DFT results

With AMSET without the carriers' screening of phonons (r²SCAN's bands fitted to HSE06's, with spin-orbit coupling), we obtain for half-Heusler TiCoSb a share of polar phonons in the pure crystal's scattering of holes at 300 K of 74 %, a ratio of the best axis's peak power factor with holes at 300 K by AMSET to the worst axis's at that doping of 1.0, a peak power factor with holes at 300 K by AMSET along the best axis of 32.7 μW/(cm K²), a conductivity with 10¹⁹ holes per cm³ at 300 K by AMSET of 51 S/cm and a mobility with 10¹⁹ holes per cm³ at 300 K by AMSET of 32 cm²/(V s).
With r2SCAN, we obtain for SrTi$_2$O$_5$ [Cmcm, no. 63] (temperature: 300, carriers: holes, doping: 19) a share of polar phonons in the pure crystal's scattering of holes at 300 K of 88 %, a rate at which polar phonons scatter holes in the pure crystal at 300 K of 41.5 per ps, a holes' deformation potential of 3.1 eV, an electronic permittivity, as AMSET was given it of 5.2 and a static permittivity, as AMSET was given it of 65.8.
Calculations on Cu$_2$HgSiTe$_3$S [Cm, no. 8] with AMSET without the carriers' screening of phonons (r²SCAN's bands fitted to HSE06's, with spin-orbit coupling) yield a share of polar phonons in the pure crystal's scattering of holes at 300 K of 95 %, a ratio of the best axis's peak power factor with holes at 300 K by AMSET to the worst axis's at that doping of 5.0, a peak power factor with holes at 300 K by AMSET along the best axis of 11.5 μW/(cm K²), a conductivity with 10¹⁹ holes per cm³ at 300 K by AMSET of 165 S/cm and a mobility with 10¹⁹ holes per cm³ at 300 K by AMSET of 103 cm²/(V s).
With AMSET without the carriers' screening of phonons (r²SCAN's bands fitted to HSE06's, with spin-orbit coupling), we obtain for CaAl2Si2-type BaCd2As2 [P-3m1] a share of polar phonons in the pure crystal's scattering of holes at 300 K of 99 %, a ratio of the best axis's peak power factor with holes at 300 K by AMSET to the worst axis's at that doping of 1.1, a peak power factor with holes at 300 K by AMSET along the best axis of 7.6 μW/(cm K²), a conductivity with 10¹⁹ holes per cm³ at 300 K by AMSET of 110 S/cm and a mobility with 10¹⁹ holes per cm³ at 300 K by AMSET of 69 cm²/(V s).
Calculations on BiCuOSe [P4/nmm, no. 129] with AMSET without the carriers' screening of phonons (r²SCAN's bands fitted to HSE06's, with spin-orbit coupling) yield a share of polar phonons in the pure crystal's scattering of holes at 300 K of 98 %, a ratio of the best axis's peak power factor with holes at 300 K by AMSET to the worst axis's at that doping of 3.0, a peak power factor with holes at 300 K by AMSET along the best axis of 17.7 μW/(cm K²), a conductivity with 10¹⁹ holes per cm³ at 300 K by AMSET of 29 S/cm and a mobility with 10¹⁹ holes per cm³ at 300 K by AMSET of 18 cm²/(V s).